Calculated properties

Crystal	Symmetry	Method	Resistivity times mean free path along worst axis [×10⁻¹⁶ Ω m²]	Spin polarisation of current [%]
Pd3Au	I4/mmm	r²SCAN	11.1	1